DFT results

KCo4InAs4 [P4/mmm, no. 123] by DFT (r2SCAN) => mean atomic volume 19 Å^3/atom
MgMnTe2 [Pnnm, no. 58] by r2SCAN+rVV10 => mean atomic volume 25 Å^3/atom
CoMnF6 [C2, no. 5] by PBE+U => mean atomic volume 13 Å^3/atom
Mo9H [I-4m2, no. 119] by DFT (r2SCAN) => mean atomic volume 14 Å^3/atom